Simulation summary

Within DFT (PBEsol), migration of the Ga interstitial in α-calcium fluoride (path: the lowest for long-range travel, charge +1) (remark: a rival form or path lies close; not checked against measurements) is found to have a lowest principal value of the saddle's elastic dipole less the ground state's orientation average (positive if it expands the crystal) of 0.9 eV, a middle principal value of the saddle's elastic dipole less the ground state's orientation average (positive if it expands the crystal) of 7.3 eV and a highest principal value of the saddle's elastic dipole less the ground state's orientation average (positive if it expands the crystal) of 9.1 eV.
Migration of the Ti interstitial in hafnon (hafnium orthosilicate) (path: the lowest for long-range travel along one line, charge +4) was studied in r2SCAN meta-GGA (remark: depends on the cell's size; a rival form or path lies close; not checked against measurements), where its lowest principal value of the saddle's elastic dipole less the ground state's orientation average (positive if it expands the crystal) equals -5.0 eV, its middle principal value of the saddle's elastic dipole less the ground state's orientation average (positive if it expands the crystal) equals -4.5 eV and its highest principal value of the saddle's elastic dipole less the ground state's orientation average (positive if it expands the crystal) equals 9.0 eV.
Within r2SCAN meta-GGA, V migration by the interstitial mechanism in monoclinic ZrO2 (P21/c) (path: the lowest for long-range travel along one line, charge +2) (remark: a rival form or path lies close; the supercell may bias an open shell's anisotropy; not checked against measurements) is found to have a lowest principal value of the saddle's elastic dipole less the ground state's orientation average (positive if it expands the crystal) of 2.4 eV, a middle principal value of the saddle's elastic dipole less the ground state's orientation average (positive if it expands the crystal) of 6.7 eV and a highest principal value of the saddle's elastic dipole less the ground state's orientation average (positive if it expands the crystal) of 26.0 eV.
Within r2SCAN meta-GGA, Cd migration by the vacancy mechanism in MgO (Fm-3m) (path: the lowest for long-range travel, on Mg's site, paired with a vacancy of Mg, charge -2) (remark: not checked against measurements) is found to have a lowest principal value of the saddle's elastic dipole less the ground state's orientation average (positive if it expands the crystal) of -1.2 eV, a middle principal value of the saddle's elastic dipole less the ground state's orientation average (positive if it expands the crystal) of 2.2 eV and a highest principal value of the saddle's elastic dipole less the ground state's orientation average (positive if it expands the crystal) of 15.8 eV.
Within r2SCAN meta-GGA, Hf migration by the vacancy mechanism in theta-Al2O3 (C2/m) (path: the lowest for long-range travel along one line, on Al's site, paired with a vacancy of Al, charge -2) (remark: a rival form or path lies close; not checked against measurements) is found to have a lowest principal value of the saddle's elastic dipole less the ground state's orientation average (positive if it expands the crystal) of -5.0 eV, a middle principal value of the saddle's elastic dipole less the ground state's orientation average (positive if it expands the crystal) of 1.0 eV and a highest principal value of the saddle's elastic dipole less the ground state's orientation average (positive if it expands the crystal) of 4.5 eV.